ordered GaP0.5As0.25Sb0.25 (space group P3m1), +2% uniaxial deformation along [1-100], cell otherwise fixed
functional: GFN1-xTB (tight binding)
remark: without LO-TO splitting
highest zone-center phonon: 325 cm-1

Cu2YSi2 (space group I4/mmm)
functional: r²SCAN
remark: without LO-TO splitting
highest zone-center phonon: 452 cm-1